| compound | space group | system | functional | density of states within about 0.2 eV of the Fermi energy [states/eV per atom] |
|---|---|---|---|---|
| VCr | Cmmm | (010) surface, 10.4 Å film | mBEEF | 0.948 |
| AuBaGa2Zn | No. 119 | (100) surface, 6.9 Å film | DFT (PBEsol) | 0.622 |
| GeTa2 | No. 62 | (100) surface, 6.8 Å film | DFT-LDA | 0.680 |
| NSc6Sn2 | No. 225 | - | DFT-LDA | 1.082 |
| MgTi | P4/nmm | (101) surface, 10.9 Å film | DFT-LDA | 0.810 |
| Au2SbSr2 | No. 71 | (100) surface, 11.4 Å film | r2SCAN meta-GGA | 0.274 |
| ZrTi4Ir | C2/m | (100) surface, 4.0 Å film | BEEF-vdW | 1.545 |
| CNbTa3 | No. 12 | (110) surface, 12.5 Å film | r2SCAN+SOC | 0.748 |